DFT results

We ran hybrid DFT (HSE06) on a P vacancy near the interface of Al2O3 on In-terminated InP(001) (2.0 Å into the InP from interface 1, the upper cation-terminated (001) face of InP against Al2O3) (remark: one site in one model; includes a wider rearrangement of the stack; this method missed its lab check) and found that its transition level above valence band of InP (+1/0) is 1.20 eV and its transition level above valence band of InP (0/-1) is 1.26 eV. When interstitial H near the interface of HfO2 on In-terminated InP(001) (6.2 Å into the InP from interface 2, the lower cation-terminated (001) face of InP against HfO2, bonded to 1 P at charge +1, bonded to 1 In at charge -1) is calculated with TASK (remark: one site in one model; its depth differs with its charge; the same calculation in HSE06 missed its lab check), the transition level above valence band of InP (+1/-1) is 1.18 eV.